DFT results

Crystal & Space group & Case & Functional & Remark & E_f [eV] \\
\hline
platinum silver selenide (Pt2AgSe3) & P-3m1 & neutral Ag_Pt center (6-fold site), 36-atom supercell, elemental reference states & mBEEF & - & 1.32 \\
BaZnO2 (barium zinc oxide) & Cmcm & neutral Vac_Ba center, 32-atom supercell, elemental reference states & r2SCAN & - & 7.67 \\
CuGe & P63/mmc & neutral Cu-on-Ge antisite, 32-atom cell, Ge-rich & LDA & doubtful: it includes the strain energy of another functional's geometry & 0.77 \\
NbW3SSe7 & Pm & neutral Se_W center (site 2 of 3), 24-atom supercell, elemental reference states & rVV10 & doubtful: the cell, or its vacuum, may be too small for this result & 4.21 \\
NbW3S7Se & Cm & neutral S interstitial, 24-atom cell, from the pure elements & vdW-DF3-opt1 & doubtful: it includes the strain energy of another functional's geometry & 2.23 \\
Mg2Pt3Ga2 intermetallic & R-3m & neutral Ga_i center, 28-atom supercell, elemental reference states & PET-OMat-S (machine-learned potential) & - & 0.87 \\
Ti4GaSiC2 & P-6m2 & neutral Ti-on-Ga antisite, 32-atom cell, from the pure elements & r2SCAN & - & 1.58 \\
CaAu10Ag2 intermetallic & P-1 & neutral Au_Ag center, 26-atom supercell, elemental reference states & PET-MAD-S 1.6 (machine-learned potential) & - & -0.05 \\
SnPt3S4Se4 & Cm & neutral Vac_Pt center (next to 3 S and 3 Se), 36-atom supercell, elemental reference states & TM & doubtful: it includes the strain energy of another functional's geometry & 2.96 \\
Cs3OsO4 & I4/mmm & neutral O vacancy, 32-atom cell, from the pure elements & WC & doubtful: it includes the strain energy of another functional's geometry & 2.87 \\
MgZn2-type YbOs2 & - & neutral Vac_Os center (12-fold site), 36-atom host supercell, Yb-rich regime & MACE-MPA-0 (machine-learned potential) & - & 1.14 \\
Sc6AlSn intermetallic & P4/mmm & neutral Vac_Sn center, 32-atom supercell, elemental reference states & HSE06 & doubtful: it includes the strain energy of another functional's geometry & 4.20 \\
NiC2N2S2 & C2/m & neutral Vac_N center, 42-atom supercell, elemental reference states & r2SCAN+rVV10 & - & 2.61 \\
gamma-Ni31Si12 & - & neutral Vac_Si center (site 5 of 5), 43-atom host supercell, Si-rich regime & AM05 & doubtful: it includes the strain energy of another functional's geometry & 3.12 \\
YZr2Pt9 intermetallic & P4/mmm & neutral Vac_Pt center (site 1 of 4), 24-atom supercell, elemental reference states & r2SCAN+SOC & - & 1.88 \\
gallium aluminum nitride (Ga2AlN3) & Cc & neutral Vac_N center (site 1 of 3), 36-atom supercell, elemental reference states & r2SCAN & - & 5.31 \\
Hf6PdIn2 & P-62m & neutral In-on-Hf antisite (13-fold site), 27-atom cell, from the pure elements & PET-OMat-S (machine-learned potential) & - & 0.27 \\
KNaTeBr6 & P312 & neutral Vac_Br center, 27-atom supercell, elemental reference states & LDA & doubtful: it includes the strain energy of another functional's geometry & 2.02 \\
CrNi14Cu intermetallic & P4/mmm & neutral B_i center, 32-atom supercell, elemental reference states & r2SCAN & doubtful & 0.07 \\
Zr7In intermetallic & Fm-3m & neutral Vac_Zr center (next to 12 Zr), 32-atom host supercell, In-rich regime & PET-OMAD-S (machine-learned potential) & - & 1.39 \\
ordered Mn5Ge1.5Si1.5 & P-62m & neutral Vac_Mn center (next to 3 Ge, 2 Mn and 3 Si), 32-atom supercell, elemental reference states & MACE-MPA-0 (machine-learned potential) & - & 0.85 \\
Fe3Co2Pt3Ni4 intermetallic & Pm & neutral Fe_Co center (next to 4 Fe, 5 Ni and 3 Pt), 24-atom supercell, elemental reference states & PBEsol & - & 0.01 \\
Fe4PdNi7 intermetallic & P-1 & neutral Vac_Ni center (site 1 of 4), 24-atom supercell, elemental reference states & vdW-DF-cx & doubtful: it includes the strain energy of another functional's geometry & 1.93 \\
ordered Hf0.75Ti0.25Ir3 & P4/mmm & neutral C_i center, 32-atom supercell, elemental reference states & PBEsol & - & 0.07 \\